PaO(IO4) (No. 33) | r2SCAN, of the electrons alone, at long wavelengths | optical refractive index 2.310 | birefringence Δn 0.146
Ca2Pt4Zn3Al3 (No. 191) | r2SCAN+rVV10 | density ρ 9.06 g/cc | decomposition energy (negative if stable) 61 meV per atom | cohesion energy 4.57 eV/atom | N(E_F) 0.44 per eV per atom
Cd3O2S (Cmcm) | hybrid DFT (HSE06) | calculated VBM–CBM gap 1.31 eV
Cr2Se2S (No. 12) | hybrid DFT (HSE06) | calculated direct band gap 0.68 eV